| Crystal | Symmetry | System | Functional | d(W–W) (most elongated W–W bond, shear strain γ = 0%) [Å] | d(W–W) (most elongated W–W bond, shear strain γ = 1.4%) [Å] | d(W–W) (most elongated W–W bond, shear strain γ = 3.5%) [Å] | d(W–W) (most elongated W–W bond, shear strain γ = 7%) [Å] | d(W–W) (most elongated W–W bond, shear strain γ = 10.5%) [Å] | d(W–W) (most elongated W–W bond, shear strain γ = 14%) [Å] |
|---|---|---|---|---|---|---|---|---|---|
| W | Im3̄m, #229 | relaxed (112)[1̄1̄1] shear, constant hydrostatic P = 8 GPa, stress and strain measured from the pressurized state | r²SCAN | 3.142 | 3.162 | 3.194 | 3.250 | 3.309 | 3.371 |